First-principles data

crystal & symmetry & system & functional & remark & result \\
\hline
barium silver tin germanide (Ba$_2$Ag$_4$SnGe$_3$) & P$\bar{4}$m2, #115 & neutral tin vacancy defect, pure-element reservoirs, 40-atom supercell & DFT (r2SCAN) & doubtful & formation energy E$_f$ 1.1 eV \\
Al2TaNbO8 & P2 & - & MACE-MPA-0+D3(BJ) (machine-learned potential) & - & bulk modulus B 196 GPa \\
Ga$_5$As$_3$Te$_3$ & Pmm2, #25 & neutral tellurium vacancy defect (3-fold site), pure-element reservoirs, 66-atom supercell & PET-MAD-S 1.6 (machine-learned potential) & - & formation energy E$_f$ 2.8 eV \\
In$_{10}$Sn$_4$Bi intermetallic & I4/m, #87 & neutral indium vacancy defect (10-fold site), 30-atom supercell & DFT (r2SCAN) & doubtful & average DOS within approximately ±0.4 eV of the Fermi level 0.374 states/eV per atom \\
Nb$_5$C$_4$N & R$\bar{3}$m, #166 & nitrogen-site sulfur, 1 of 4 replaced & DFT (r2SCAN) & - & a-axis lattice constant 3.177 Å; c 39.33 Å; mean dopant-site bond length (CN = 6) 2.509 Å; volume change per atom 2.610 % \\
Pt$_4$NiCu$_5$ intermetallic & C2/m, #12 & (100) face, film 13.0 angstroms in thickness & DFT (PBEsol) & - & average distance from each atom to its closest neighbor 2.533 Å; slab thickness between the outermost nuclei 11.47 Å; closest atom–atom distance 2.493 Å \\
Hf2Ti3Rh & R-3m & - & DFT (LDA) & - & average DOS within approximately ±0.4 eV of the Fermi level 1.254 states/eV per atom \\
TiPt$_8$ intermetallic & I4/mmm, #139 & - & r2SCAN+SOC & doubtful: it includes the strain energy of another functional's geometry & enthalpy of formation -0.5 eV per atom \\
Pt3SeS5 & Cm & sheet, 2 layers & HSE06+D3 & doubtful & electron affinity (EA) 4.2 eV \\
Zr$_2$Sn intermetallic & I4/mmm, #139 & (001) face, film 14.3 angstroms in thickness & GAM & doubtful: it includes the strain energy of another functional's geometry & surface formation energy 2.7 J/m^2 \\
Mn$_3$FePt$_2$Ni$_6$ intermetallic & Pmm2, #25 & - & DFT (PBEsol) & - & average DOS within approximately ±0.4 eV of the Fermi level 1.058 states/eV per atom; DOS spin polarization near E$_F$ 14.16 %; largest single-site spin moment (m$_{max}$) 3.304 μ_B \\
InAl$_2$PSb$_2$ & Imm2, #44 & - & r2SCAN+D3(BJ)-ATM+SOC & - & electron effective mass m* 0.21 m0 \\
rubidium thorium silver selenide (Rb$_2$ThAg$_2$Se$_4$) & C2/m, #12 & - & hybrid DFT (HSE06) & - & theoretical widest gap in the density of states around E$_F$ 1.987 eV; theoretical occupied-unoccupied gap 1.987 eV \\
CsRbHgF6 & P3m1 & neutral interstitial F (F_i), 27-atom supercell, elemental reference states & DFT (r2SCAN) & doubtful: the cells may differ in a second way, such as a distortion that only some of them made, so their differences needn't come from the stated change & formation energy E$_f$ 0.1 eV \\
Sc4Co3Zn & P4/mmm & Ag substituting for Zn, 1 in 4 & DFT (PBEsol) & doubtful & ΔE$_{sub}$ 0.1 eV \\
strontium calcium niobium oxide (SrCaNb$_2$O$_6$) & I$\bar{4}$2m, #121 & calcium-site bismuth, 1 of 4 replaced & optB88-vdW & - & average DOS within approximately ±0.4 eV of the Fermi level 0.332 states/eV per atom \\
stannite-type Cu$_2$CdSnSe$_4$ & - & tin-site germanium, 1 of 4 replaced & HISS+SOC & - & theoretical occupied-unoccupied gap 0.971 eV \\
La5Ir2Zn5 & C2/m & (100) surface, 11.5 Å film & PET-OMat-S (machine-learned potential) & - & surface formation energy 0.8 J/m^2 \\
orthorhombic CaCl$_2$ & Pnnm, #58 & calcium-site yttrium, 1 of 8 replaced & DFT (PBEsol) & - & net spin magnetic moment per cell 1 μ_B; largest single-site spin moment (m$_{max}$) 0.362 μ_B \\
iridium indium bismuth oxide (IrIn$_2$BiO$_8$) & Cmmm, #65 & (010) face, film 10.4 angstroms in thickness & r2SCAN+rVV10 & not the ground state & magnetic moment per atom 0.2 μB/atom \\
TaMo & C2/m & (010) surface, 4.5 Å film & DFT (PBEsol) & - & average DOS within approximately ±0.2 eV of the Fermi level 1.350 states/eV per atom \\
Ag$_6$Cu$_5$Al intermetallic & Amm2, #38 & neutral copper vacancy defect (next to 7 Ag and 5 Cu), pure-element reservoirs, 36-atom supercell & MACE-MPA-0 (machine-learned potential) & - & formation energy E$_f$ 0.6 eV \\
Ba2SrCa & P4mm & - & DFT (r2SCAN) & - & enthalpy of formation 0.0 eV per atom \\
Mg$_2$TaPt$_3$ intermetallic & P4/mmm, #123 & - & rev-vdW-DF2 & - & average DOS within approximately ±0.4 eV of the Fermi level 0.422 states/eV per atom \\